Calculated properties

Formula & Symmetry & Theory & Remark & net magnetic moment μ [μB per atom] \\
\hline
K₃MnF₆ & P2₁/c, monoclinic & r²SCAN+U & the magnetic order is undecided & 0.40 \\
BaSr2HfB2O8 & P-3m1 & DFT-HSE06 & - & 0.00 \\
YNiBC & P4/nmm, tetragonal & DFT-PBE & - & 0.00 \\
ThUO₂N₂ & R3̄m, rhombohedral & DFT-r2SCAN & - & 0.00 \\
Ca₂TiF₆ & P3̄m1, trigonal & DFT-r2SCAN & - & 0.22 \\
AsOF3 & R3m & r²SCAN+D4 & - & 0.00 \\
BeAl2S4 & P-42m & DFT-r2SCAN & - & 0.00 \\
MgB₂C₂ & Imm2, orthorhombic & DFT-r2SCAN & - & 0.00 \\
RbAc2GaS5 & I4/mcm & DFT-r2SCAN & - & 0.00 \\
La₂Be₄O₇ & P312, trigonal & DFT-r2SCAN & - & 0.00 \\
NiTe & R3̄m, rhombohedral & r²SCAN+rVV10 & - & 0.00 \\
perovskite BiRhO₃ & - & r²SCAN+rVV10 & - & 0.00 \\